Simulation summary

crystal  system  theory  remark  result
β-Si3N4(0001) with 6.0 OH and 6.0 NH per nm²  3-hexyne adsorbed, 1.50 nm² cell, gas at 10 Pa  transition-state theory on optB88-vdW//r2SCAN+rVV10  not checked against measurements; the slab has a lower form  lg θ_eq for molecular adsorption at 250 °C, with no reactions considered -6.3
a-SiO2 with an OH site density of 4.1 sites/nm²  WF6 adsorbed on a full inhibitor layer of bis(dimethylamino)dimethylsilane (bound by SiMe2(NMe2)2 + H* → SiC4H12N* + C2H7N; 2.1 per nm²), less one molecule per cell,, lateral cell area 1.45 nm², under 10 Pa of gas  transition-state theory on rev-vdW-DF2//r2SCAN+rVV10  not checked against measurements; one patch of a glass that a learned potential made; the reference layer relaxed to a lower form; the slab has a lower form; with estimated vibrations  lg θ_eq for molecular adsorption at 400 °C, with no reactions considered -10.1
W(110) (clean surface)  tetrakis(tert-butoxo)hafnium adsorbed on a full inhibitor layer of 3-hexyne (bound by hexyne → C6H9* + ½ H2; 3.4 per nm²), less one molecule per cell,, lateral cell area 1.48 nm², under 10 Pa of gas  transition-state theory on r2SCAN+rVV10  not checked against measurements; with estimated vibrations  lg θ_eq for molecular adsorption at 250 °C, with no reactions considered -7.6
Ru(0001) (clean surface)  HfI4 adsorbed on a full inhibitor layer of butylphosphonic acid (bound by BuPO3H2 → PC4H10O3* + ½ H2; 5.7 per nm²), less one molecule per cell,, lateral cell area 1.57 nm², under 10 Pa of gas  transition-state theory on r2SCAN+rVV10  not checked against measurements; the reference layer relaxed to a lower form; with estimated vibrations  lg θ_eq for molecular adsorption at 250 °C, with no reactions considered -10.1